mBJ run on rutile titanium(IV) oxide (space group P42/mnm, no. 136), neutral titanium-site vacancy, 24-atom cell finished: net spin magnetic moment per cell = 4 μB, maximum local spin moment = 0.707 μB
GGA-PBEsol run on Al2NP (space group P3m1), Mg substituting for Al (4-fold site), under +1% of biaxial strain in the (0001) plane (on the ordered crystal's own axes), 1 in 18 (remark: doubtful: the moment doesn't fit the electron count, so bands are partly filled on this k-mesh) finished: net spin magnetic moment per cell = 0.614 μB, maximum local spin moment = 0.053 μB
r²SCAN run on gallium mononitride (space group Cmc21, no. 36), magnesium replacing gallium, under -1.2% of biaxial strain in the (11-20) plane, 1 in 16 (remark: doubtful) finished: net spin magnetic moment per cell = 0.306 μB, maximum local spin moment = 0.016 μB
GGA-PBEsol run on TiSiC2 (space group P3m1), N substituting for C (site 3 of 6), 4.17% N (remark: doubtful) finished: net spin magnetic moment per cell = 0.087 μB, maximum local spin moment = 0.010 μB
r2SCAN+D3(BJ)-ATM run on ordered In0.2Ga0.6Al0.2P (space group R3m, no. 160), neutral indium-on-phosphorus antisite (site 3 of 5), 40-atom cell (remark: doubtful) finished: net spin magnetic moment per cell = 0.222 μB, maximum local spin moment = 0.018 μB
PW91 run on InGa2AlO6 (space group R3), Cd substituting for In, 1 in 4 finished: net spin magnetic moment per cell = 1 μB, maximum local spin moment = 0.075 μB
GGA-PBE run on rutile germanium(IV) oxide (space group P42/mnm, no. 136), arsenic replacing oxygen, 1 in 16 finished: net spin magnetic moment per cell = 1 μB, maximum local spin moment = 0.293 μB
GGA-PBEsol run on dipotassium selenide (space group I4/mmm, no. 139), neutral selenium-on-potassium antisite, under +1.5% of biaxial strain in the (001) plane, 24-atom cell finished: net spin magnetic moment per cell = 1 μB, maximum local spin moment = 0.260 μB
GGA-PBEsol run on zinc metasilicate (space group R32, no. 155), neutral zinc-on-silicon antisite, 40-atom cell (remark: doubtful: the moment doesn't fit the electron count, so bands are partly filled on this k-mesh) finished: net spin magnetic moment per cell = 1.45 μB, maximum local spin moment = 0.148 μB
DFT-LDA run on AsPRu (space group Pmn21, no. 31), cobalt replacing ruthenium, 1 in 8 (remark: doubtful: the moment doesn't fit the electron count, so bands are partly filled on this k-mesh) finished: net spin magnetic moment per cell = 0.785 μB, maximum local spin moment = 0.484 μB
AM05 run on ordered Na0.8Li0.2F (space group R-3m, no. 166), mercury replacing sodium (site 1 of 2), 1 in 12 (remark: doubtful) finished: net spin magnetic moment per cell = 0.123 μB, maximum local spin moment = 0.056 μB
GGA-PBE run on silicon(IV) oxide (space group Ima2, no. 46), nitrogen replacing oxygen (site 3 of 3), 12.5% N finished: net spin magnetic moment per cell = 1 μB, maximum local spin moment = 0.278 μB
GGA-PBEsol run on ordered Ge1.5Si1.5N4 (space group Pm, no. 6), antimony replacing germanium (site 2 of 3), 1 in 6 (remark: doubtful) finished: net spin magnetic moment per cell = 0.500 μB, maximum local spin moment = 0.103 μB
GGA-PBE run on Ba4Ta2O9 (space group P63/m), La substituting for Ba (site 3 of 3), 1 in 8 (remark: doubtful) finished: net spin magnetic moment per cell = 0.249 μB, maximum local spin moment = 0.048 μB
GGA-PBE run on InGaN2 (space group Cm), C substituting for N (site 6 of 6), 1 in 18 finished: net spin magnetic moment per cell = 0.996 μB, maximum local spin moment = 0.286 μB
r2SCAN+rVV10 run on ordered W0.75Mo0.25Se1.75Te0.25 (space group Cm, no. 8), neutral molybdenum-on-selenium antisite (site 3 of 7), 24-atom cell finished: net spin magnetic moment per cell = 2 μB, maximum local spin moment = 1.610 μB